When the reaction Co(CH3NC(CH2)NCH3)(Me-amd)* → Co(Me-amd)* + CH3NC(CH2)NCH3* on Si-terminated CoSi2(111) (Me-amd: N,N'-dimethylacetamidinate) is calculated with optB88-vdW//rev-vdW-DF2 (remark: this method puts whole depositions too far uphill), the reaction energy (each species adsorbed separately) is -0.52 eV.
When a Si antisite on the Pt site in PtSi (platinum silicide) in Pnma, orthorhombic is calculated with PBEsol + dilute-defect thermodynamics (remark: not checked against measurements; the crystal distorts easily, so it may depend on the cell), the effective formation energy at low temperature (stoichiometric crystal) is 2.05 eV.
When Al(CH3CH(CH2)CH3)F2 adsorbed on Al/Ir-terminated IrAl(110) is calculated with rev-vdW-DF2, the zero-point energy change on adsorption is 0.01 eV, the net Bader charge on the adsorbate is -0.30 e, the work function change on adsorption (one adsorbate per 1.02 nm²) is -0.14 eV and the highest harmonic wavenumber of the adsorbate is 3001 cm-1.
When tricarbonyl(2,3-dimethylbutadiene)ruthenium adsorbed on a full inhibitor layer of acetic acid (bound by AcOH + NH2* → C2H3O2* + NH3; 4.3 per nm²) on a-Si3N4 with 4.3 NH2/nm² and 4.3 NH/nm² (slab cell with a surface area of 1.16 nm²) is calculated with r²SCAN+rVV10 (remark: one patch of a glass that a learned potential made; the slab has a lower form), the shortest distance from the molecule's O to the surface's H is 2.27 Å, the height of the precursor's Ru above the undisturbed layer's top heavy atom is 1.7 Å and the net Bader charge of the adsorbed molecule is -0.01 e.
We ran transition-state theory with Eckart tunneling on ωB97M-V//ωB97X-D3(BJ) on the gas-phase reaction SiCl3(CH2CH2CH3) + Si(NH2)(OSiH3)3 → Si(OSiH3)3(NHSiCl2(CH2CH2CH3)) + HCl (second reactant: a molecular model of an amino group on oxide; surface modeled: silicon oxynitride) (remark: not checked against measurements) and found that its log10 of the reaction probability per collision (100 °C, high-pressure limit) is -15.2, its log10 of the reaction probability per collision (200 °C, high-pressure limit) is -13.9, its log10 of the reaction probability per collision (300 °C, high-pressure limit) is -13.0 and its log10 of the reaction probability per collision (400 °C, high-pressure limit) is -12.4.
We ran ωB97M-V//ωB97X-D3(BJ) on gaseous Zn(OSiH3) (name: (siloxo)zinc) and found that its Zn 4s share of the orbital emptied by vertical ionization is 69 %, its O 2p share of the orbital emptied by vertical ionization is 14 %, its share of the orbital emptied by vertical ionization that lies outside the free atoms' occupied shells is 11 % and its root-mean-square radius of the orbital emptied by vertical ionization is 1.8 Å.
When the gas-phase reaction Zr(N(CH3)2)4 → ZrH(N(CH3)2)3 + CH3NCH2 is calculated with r²SCAN-D4//PBE0-D3(BJ) (remark: not checked against measurements), the reaction enthalpy at 298 K is 191.7 kJ/mol.
We ran ωB97M-V//ωB97X-D3(BJ) on gaseous SiH3Cl (name: chlorosilane) and found that its Cl 3p share of the orbital emptied by vertical ionization is 68 %, its H 1s share of the orbital emptied by vertical ionization is 26 %, its Si 3p share of the orbital emptied by vertical ionization is 5 % and its root-mean-square radius of the orbital emptied by vertical ionization is 1.7 Å.